| compound | symmetry | theory | result |
|---|---|---|---|
| Ba2Au3Ge5 | Ibam | r2SCAN | mean Ba Bader volume 25.3 Å³; mean Au Bader volume 25.3 Å³; mean Ge Bader volume 20.3 Å³ |
| AuGe5Se4 | I4/mmm | r2SCAN | mean Au Bader volume 24.5 Å³; mean Ge Bader volume 17.5 Å³; mean Se Bader volume 25.3 Å³ |
| manganese zirconium oxide MnZrO4 | P2/c | r2SCAN+U | mean Mn Bader volume 6.7 Å³; mean Zr Bader volume 9.8 Å³; mean O Bader volume 11.3 Å³ |
| Ba2LaPt4Sn3 intermetallic | P-4m2 | r2SCAN | mean Ba Bader volume 26.4 Å³; mean La Bader volume 22.1 Å³; mean Pt Bader volume 28.3 Å³; mean Sn Bader volume 22.8 Å³ |
| Ba3Pt2Zn2 intermetallic | Immm | r2SCAN | mean Ba Bader volume 29.2 Å³; mean Pt Bader volume 36.2 Å³; mean Zn Bader volume 21.7 Å³ |
| zirconium platinum oxide Zr4Pt2O | I4/mmm | r2SCAN | mean Zr Bader volume 14.3 Å³; mean Pt Bader volume 31.2 Å³; mean O Bader volume 10.4 Å³ |
| thallium barium uranium selenide Tl3Ba2USe6 | C2/m | r2SCAN+rVV10 | mean Tl Bader volume 33.4 Å³; mean Ba Bader volume 28.1 Å³; mean U Bader volume 20.0 Å³; mean Se Bader volume 36.2 Å³ |
| cesium gold bromide Cs4AuBr7 | C2/m | r2SCAN+rVV10 | mean Cs Bader volume 39.6 Å³; mean Au Bader volume 28.8 Å³; mean Br Bader volume 41.1 Å³ |